YTaC2 (R-3m) by PET-MAD-S 1.6 (machine-learned potential) -> GH 141.6 GPa, Young's modulus (Voigt–Reuss–Hill average) 339.7 GPa, second-order elastic constant C11 359.0 GPa, second-order elastic constant C12 87.47 GPa, second-order elastic constant C13 107.3 GPa, second-order elastic constant C33 375.7 GPa
B5AlN5P (P3m1) by MACE-MPA-0 (machine-learned potential) -> GH 158.3 GPa, Young's modulus (Voigt–Reuss–Hill average) 399.1 GPa, second-order elastic constant C11 439.5 GPa, second-order elastic constant C12 160.3 GPa, second-order elastic constant C13 148.6 GPa, second-order elastic constant C33 767.9 GPa
PtCu2Al3 (P4/mmm) by PET-OMat-S (machine-learned potential) -> GH 27.54 GPa, Young's modulus (Voigt–Reuss–Hill average) 77.28 GPa, second-order elastic constant C11 134.5 GPa, second-order elastic constant C12 130.8 GPa, second-order elastic constant C13 117.8 GPa, second-order elastic constant C33 219.1 GPa
MgZnAs2O7 (C2), ordering with C2 symmetry, 33% of pairs unlike by SevenNet-0+D3(BJ) (machine-learned potential) -> GH 41.79 GPa, Young's modulus (Voigt–Reuss–Hill average) 111.4 GPa, max. Γ phonon freq. (computed cell) 903.9 1/cm, isotropic Poisson ratio (VRH) 0.333, longitudinal wave speed cL in a polycrystal 6.146 km s⁻¹, transverse sound velocity vt of the polycrystalline aggregate 3.076 km s⁻¹
Nb4AsP3 (C2) by SevenNet-0 (machine-learned potential) -> GH 62.15 GPa, Young's modulus (Voigt–Reuss–Hill average) 165.8 GPa, isotropic Poisson ratio (VRH) 0.334, longitudinal wave speed cL in a polycrystal 6.096 km s⁻¹, transverse sound velocity vt of the polycrystalline aggregate 3.044 km s⁻¹, Debye characteristic temperature from elastic data 397.8 K
BaPbSn2O6 (Amm2) by MACE-MPA-0 (machine-learned potential) -> GH 67.25 GPa, Young's modulus (Voigt–Reuss–Hill average) 169.0 GPa
HgZn3Se4 (P3m1) by PBEsol -> GH 22.86 GPa, Young's modulus (Voigt–Reuss–Hill average) 60.85 GPa, second-order elastic constant C11 88.97 GPa, second-order elastic constant C12 45.48 GPa, second-order elastic constant C13 39.05 GPa
stannic bromide (SnBr4) (P-43m) by r2SCAN+D3(BJ) -> GH 4.07 GPa, Young's modulus (Voigt–Reuss–Hill average) 9.95 GPa, second-order elastic constant C11 10.46 GPa, second-order elastic constant C12 3.70 GPa, second-order elastic constant C44 4.61 GPa
SrCaO2 (P4/mmm) by PET-OMat-S (machine-learned potential) -> GH 62.44 GPa, Young's modulus (Voigt–Reuss–Hill average) 152.9 GPa, second-order elastic constant C11 174.2 GPa, second-order elastic constant C12 52.36 GPa, second-order elastic constant C13 49.85 GPa, second-order elastic constant C33 179.0 GPa
cubic potassium cadmium fluoride (Pm-3m) by PET-OMat-S (machine-learned potential) -> GH 21.01 GPa, Young's modulus (Voigt–Reuss–Hill average) 55.97 GPa, second-order elastic constant C11 105.8 GPa, second-order elastic constant C12 30.36 GPa, second-order elastic constant C44 13.89 GPa, isotropic Poisson ratio (VRH) 0.332
elpasolite cesium sodium scandium chloride by PET-OMat-S+D3(BJ) (machine-learned potential) -> GH 13.72 GPa, Young's modulus (Voigt–Reuss–Hill average) 34.33 GPa, second-order elastic constant C11 44.44 GPa, second-order elastic constant C12 12.31 GPa, second-order elastic constant C44 12.34 GPa, isotropic Poisson ratio (VRH) 0.251
Ta2CrC3 (P-3m1) by PET-OMat-S (machine-learned potential) -> GH 170.1 GPa, Young's modulus (Voigt–Reuss–Hill average) 417.4 GPa, second-order elastic constant C11 492.1 GPa, second-order elastic constant C12 146.8 GPa, second-order elastic constant C13 158.3 GPa, second-order elastic constant C33 393.9 GPa